First-principles data

## NbAs in I41md
r2SCAN meta-GGA results
lattice constant a: 3.456 Å
lattice constant c: 11.78 Å
density: 7.919 g/cm³
mean distance to the nearest neighbour: 2.625 Å
shortest distance from As to its first shell of neighbours: 2.625 Å
longest distance from As to its first shell of neighbours: 2.629 Å
experiment: a = 3.452, c = 11.68 Å (NbAs type), density 7.93 g/cm³ (tetragonal)

## GaGeSb in P-3m1, #164
r2SCAN meta-GGA results
lattice constant a: 4.236 Å
lattice constant c: 10.42 Å
density: 5.415 g/cm³
mean distance to the nearest neighbour: 2.546 Å

## NTi2Zn MAX phase, +2% (0001) biaxial strain
r2SCAN meta-GGA results
lattice constant a: 3.064 Å
lattice constant c: 13.18 Å
density: 5.426 g/cm³
mean distance to the nearest neighbour: 2.268 Å
shortest distance from N to its first shell of neighbours: 2.086 Å
longest distance from N to its first shell of neighbours: 2.086 Å

## InMnO3 in P63/mmc, at 3 GPa
r2SCAN meta-GGA results
lattice constant a: 3.383 Å
lattice constant c: 11.59 Å
density: 6.297 g/cm³
mean distance to the nearest neighbour: 1.972 Å
mean distance from the Mn site to its 5 nearest neighbours: 1.935 Å

## MgNZr3 in Pmmm, #47, -1.2% (100) biaxial strain
r2SCAN meta-GGA results
lattice constant a: 3.348 Å
lattice constant b: 4.373 Å
lattice constant c: 6.412 Å
density: 5.517 g/cm³
mean distance to the nearest neighbour: 2.418 Å
shortest distance from Zr to its first shell of neighbours: 2.187 Å

## RbHS in Cmcm
r2SCAN meta-GGA results
lattice constant a: 4.963 Å
lattice constant b: 7.205 Å
lattice constant c: 8.719 Å
density: 2.525 g/cm³
mean distance to the nearest neighbour: 2.005 Å
shortest distance from Rb to its first shell of neighbours: 3.322 Å

## HfNb3N4 in Pmm2
r2SCAN meta-GGA results
lattice constant a: 3.008 Å
lattice constant b: 5.550 Å
lattice constant c: 5.215 Å
density: 9.790 g/cm³
mean distance to the nearest neighbour: 2.211 Å

## Ag4CaP2 in Cmmm, #65, at 10 GPa
r2SCAN meta-GGA results
lattice constant a: 4.013 Å
lattice constant b: 14.67 Å
lattice constant c: 3.986 Å
density: 7.552 g/cm³
mean distance to the nearest neighbour: 2.499 Å
shortest distance from Ag to its first shell of neighbours: 2.533 Å